At the r²SCAN level, Nb<sub>3</sub>Rh intermetallic in Pm-3n shows a root mean square Fermi velocity of 4.23 10⁵ m/s, a plasma energy along the a direction of 3.84 eV, a Drude plasma frequency for E ∥ b of 3.84 eV and a Drude plasma frequency for E ∥ c of 3.84 eV.
At the r²SCAN level, zirconium zinc silicide (Zr<sub>4</sub>ZnSi) in P4/mcc shows a root mean square Fermi velocity of 2.80 10⁵ m/s, a plasma energy along the a direction of 2.88 eV, a Drude plasma frequency for E ∥ b of 2.88 eV and a Drude plasma frequency for E ∥ c of 3.89 eV.
At the r²SCAN level, palladium silicide in P-62m shows a root mean square Fermi velocity of 7.44 10⁵ m/s, a plasma energy along the a direction of 4.19 eV, a Drude plasma frequency for E ∥ b of 4.19 eV and a Drude plasma frequency for E ∥ c of 4.94 eV.
According to r²SCAN, scandium rhodium carbide (Sc<sub>3</sub>RhC<sub>4</sub>) in C2/m has a root mean square Fermi velocity of 3.11 10⁵ m/s, a plasma energy along the a direction of 2.42 eV, a Drude plasma frequency for E ∥ b of 1.41 eV and a Drude plasma frequency for E ∥ c of 2.25 eV.
According to r²SCAN, tricopper antimonide in Fm-3m has a root mean square Fermi velocity of 7.14 10⁵ m/s, a plasma energy along the a direction of 4.79 eV, a Drude plasma frequency for E ∥ b of 4.79 eV and a Drude plasma frequency for E ∥ c of 4.79 eV.
At the r²SCAN level, BaOs<sub>4</sub>Sb<sub>12</sub> skutterudite shows a root mean square Fermi velocity of 2.21 10⁵ m/s, a plasma energy along the a direction of 1.92 eV, a Drude plasma frequency for E ∥ b of 1.92 eV and a Drude plasma frequency for E ∥ c of 1.92 eV.
According to r²SCAN, LiSn4Se5 in I4/m has a root mean square Fermi velocity of 5.84 10⁵ m/s.
According to r²SCAN, Y<sub>5</sub>AsS<sub>4</sub> in Immm has a root mean square Fermi velocity of 7.98 10⁵ m/s, a plasma energy along the a direction of 5.54 eV, a Drude plasma frequency for E ∥ b of 6.16 eV and a Drude plasma frequency for E ∥ c of 5.05 eV.
According to r²SCAN, Ti3In2 in P4/m has a root mean square Fermi velocity of 1.90 10⁵ m/s, a plasma energy along the a direction of 1.49 eV, a Drude plasma frequency for E ∥ b of 1.49 eV and a Drude plasma frequency for E ∥ c of 1.67 eV.
According to r²SCAN, rock-salt titanium monoxide has a root mean square Fermi velocity of 4.77 10⁵ m/s, a plasma energy along the a direction of 5.64 eV, a Drude plasma frequency for E ∥ b of 5.64 eV and a Drude plasma frequency for E ∥ c of 5.64 eV.
According to r²SCAN, Ba<sub>2</sub>Cd<sub>3</sub>Bi<sub>4</sub> intermetallic in Cmce has a root mean square Fermi velocity of 5.15 10⁵ m/s, a plasma energy along the a direction of 4.30 eV, a Drude plasma frequency for E ∥ b of 1.19 eV and a Drude plasma frequency for E ∥ c of 1.68 eV.
According to r²SCAN, CsCl-type ScCu has a root mean square Fermi velocity of 5.73 10⁵ m/s, a plasma energy along the a direction of 5.60 eV, a Drude plasma frequency for E ∥ b of 5.60 eV and a Drude plasma frequency for E ∥ c of 5.60 eV.